* URuB4 (Cmmm): HSEsol density of electronic states g(E) within roughly 0.4 eV on either side of the Fermi level 0.357 states/eV per atom
* ordered Hf2.5Zr0.5Se4 (P1), +1% axial strain in the [001] direction: SCAN density of electronic states g(E) within roughly 0.4 eV on either side of the Fermi level 0.456 states/eV per atom
* HfTaTi2O8 (C2/m), +1.5% biaxial strain in the (001) plane: DFT (PBEsol) density of electronic states g(E) within roughly 0.4 eV on either side of the Fermi level 0.473 states/eV per atom, spin polarization near EF 46.56 %, maximum local spin moment 0.369 μB, strain-induced change in total energy 4.596 meV/atom, mean in-plane stress (negative in compression) 4.603 GPa
* PdAg3PtNb (Pm), ordered, space group Pm: hybrid DFT (HSE06) density of electronic states g(E) within roughly 0.4 eV on either side of the Fermi level 0.509 states/eV per atom
* Sn2Cu4Sr (I4/mcm), biaxially strained by +1.2% in the (001) plane: hybrid DFT (HSE06) density of electronic states g(E) within roughly 0.4 eV on either side of the Fermi level 0.247 states/eV per atom, mean in-plane stress (negative in compression) 1.723 GPa
* Sn3In3Pd4 (Pm): hybrid DFT (HSE06) density of electronic states g(E) within roughly 0.4 eV on either side of the Fermi level 0.303 states/eV per atom
* CoRh5 (P4/mmm), -3% strain along the [001] axis, no transverse cell relaxation: DFT (r2SCAN) density of electronic states g(E) within roughly 0.4 eV on either side of the Fermi level 1.185 states/eV per atom, maximum local spin moment 2.034 μB
* InAg6Ni3Sb (Cm), +1% strain along the [010] axis, no transverse cell relaxation: hybrid DFT (HSE06) density of electronic states g(E) within roughly 0.4 eV on either side of the Fermi level 0.321 states/eV per atom
* Au2NiPd3 (P4/mmm), alternating spin-up and spin-down (110) planes: DFT (r2SCAN) density of electronic states g(E) within roughly 0.4 eV on either side of the Fermi level 0.764 states/eV per atom, maximum local spin moment 1.010 μB
* α-AlTi3C2, +3% [1-100]/[0001] shear strain: hybrid DFT (HSE06) density of electronic states g(E) within roughly 0.4 eV on either side of the Fermi level 0.225 states/eV per atom, strain-induced change in total energy 4.868 meV/atom, shear stress 4.108 GPa
* Zn3Pd8 (C2/m): DFT (PBEsol) density of electronic states g(E) within roughly 0.4 eV on either side of the Fermi level 0.784 states/eV per atom
* Ru3Mg2O8 (C2/m): OFR2 density of electronic states g(E) within roughly 0.4 eV on either side of the Fermi level 0.572 states/eV per atom, spin polarization near EF -27.11 %, maximum local spin moment 1.289 μB